Relaxed structures from a DFT study of the reaction Sc(Me-amd)Cp2* → Sc(CH3NC(CH3)NCH2)Cp2* + H* on Al/Sc-terminated Al3Sc(111) precovered with 15.3 Al per nm²

They can include metastable forms and reference structures, such as a clean host or a free molecule. Learned potentials proposed many of the starting structures, and made any amorphous part.

A slab (Al115Sc28), relaxed in rev-vdW-DF2 with the first 56 atoms held:
143
Lattice="15.3199 0 0 -7.66 13.2674 0 0 0 32.5" pbc="T T F"
Sc 0 0 6
Al 7.66 0 6
Al 2.736 0.948 6
Al 10.396 0.948 6
Sc 5.471 1.895 6
Al 13.131 1.895 6
Al 0.547 2.843 6
Al 8.207 2.843 6
Al 3.283 3.791 6
Sc 10.943 3.791 6
Al -1.641 4.738 6
Al 6.019 4.738 6
Sc 1.094 5.686 6
Al 8.754 5.686 6
Al -3.83 6.634 6
Al 3.83 6.634 6
Al -1.094 7.581 6
Sc 6.566 7.581 6
Al 1.641 8.529 6
Al 9.301 8.529 6
Sc -3.283 9.477 6
Al 4.377 9.477 6
Al -0.547 10.424 6
Al 7.113 10.424 6
Al -5.471 11.372 6
Sc 2.189 11.372 6
Al -2.736 12.32 6
Al 4.924 12.32 6
Al 6.019 0.316 8.364
Al 13.678 0.316 8.364
Al 1.094 1.264 8.364
Sc 8.754 1.264 8.364
Al 3.83 2.211 8.364
Al 11.49 2.211 8.364
Sc -1.094 3.159 8.364
Al 6.566 3.159 8.364
Al 1.641 4.107 8.364
Al 9.301 4.107 8.364
Sc 4.377 5.054 8.364
Al 12.037 5.054 8.364
Al -0.547 6.002 8.364
Al 7.113 6.002 8.364
Al 2.189 6.95 8.364
Sc 9.848 6.95 8.364
Al -2.736 7.897 8.364
Al 4.924 7.897 8.364
Sc 0 8.845 8.364
Al 7.66 8.845 8.364
Al -4.924 9.793 8.364
Al 2.736 9.793 8.364
Al -2.189 10.74 8.364
Sc 5.471 10.74 8.364
Al 0.547 11.688 8.364
Al 8.207 11.688 8.364
Sc -4.377 12.636 8.364
Al 3.283 12.636 8.364
Sc 12.045 0.639 10.75
Al -0.527 1.586 10.718
Sc -2.19 6.303 10.737
Al 5.454 6.313 10.725
Al 8.217 7.256 10.722
Al -4.388 8.188 10.7
Sc 3.276 8.224 10.747
Al -1.627 9.14 10.718
Al 6.007 9.18 10.713
Al 1.086 10.1 10.744
Sc 8.759 10.111 10.743
Al -3.828 11.075 10.713
Al 3.821 11.068 10.744
Sc -1.09 12 10.743
Al 6.566 12.003 10.717
Al -5.991 12.962 10.714
Al 4.395 0.652 10.751
Al 7.123 1.579 10.761
Sc 2.201 2.543 10.759
Al 9.845 2.514 10.76
Al 4.921 3.497 10.762
Al 12.601 3.466 10.753
Al 0.024 4.438 10.819
Sc 7.661 4.417 10.764
Al 10.398 5.347 10.753
Al 2.715 5.383 10.839
Al 0.548 7.254 10.816
Al 1.638 12.965 10.758
Sc 6.552 7.621 12.985
Sc -3.328 9.457 12.956
Sc -7.59 13.237 13.009
Al 2.774 0.943 13.133
Sc 5.505 1.941 13.13
Al 13.218 1.863 13.132
Sc 10.955 3.717 13.128
Al 6.007 4.806 13.131
Al 11.461 6.61 13.141
Al 9.294 8.504 13.138
Al -0.601 10.385 13.1
Al 7.094 10.424 13.143
Al -5.434 11.374 13.137
Sc 2.147 11.401 13.102
Al 7.621 0.008 13.188
Al 10.406 0.91 13.165
Al 0.519 2.821 13.235
Al 8.23 2.851 13.218
Al -1.663 4.718 13.152
Al 8.761 5.71 13.194
Al 3.837 6.683 13.167
Al -1.15 7.595 13.159
Al 1.603 8.585 13.19
Al 4.376 9.521 13.151
Al -2.749 12.304 13.17
Al 4.965 12.32 13.172
Al 3.317 3.811 13.287
Sc 1.086 5.713 13.454
Al -2.993 7.887 15.446
Al -2.199 10.583 15.429
Al 13.874 0.195 15.492
Al 1.299 0.916 15.497
Al 3.831 1.849 15.541
Al 11.764 5.26 15.524
Al 7.08 6.142 15.452
Al 4.95 8.045 15.458
Al 7.658 8.857 15.505
Al -4.977 9.731 15.493
Al 3.144 10.133 15.547
Al 8.282 11.564 15.482
Al 12.542 2.664 15.625
Al 9.145 4.366 15.636
Al 0.448 10.025 15.619
Al 3.671 12.721 15.584
Al -1.825 13.233 15.614
Al 1.688 3.581 15.676
Al 5.674 3.852 15.668
Al 3.609 5.522 15.732
Al 0.941 12.689 15.678
Al 10.085 1.834 15.762
Al 7.477 1.997 15.802
Al -0.843 4.678 15.756
Al 9.686 7.053 15.832
Al 2.172 7.74 15.777
Al -4.379 12.356 15.811
Al -0.475 7.371 15.859
Al 5.723 10.771 15.855
Al -0.481 2.273 16.938
Al 1.213 5.711 17.21
